Computed values

PBEsol gives MoNi3Al2 (P4/mmm) an electronic density of states near the Fermi level (within about 0.2 eV) of 0.659 states/eV per atom, a Voigt–Reuss–Hill shear modulus of 87.17 GPa, a Young's modulus (Voigt–Reuss–Hill average) of 228.3 GPa, an elastic stiffness constant C11 of 286.6 GPa, an elastic stiffness constant C12 of 146.2 GPa and an elastic stiffness constant C13 of 175.9 GPa.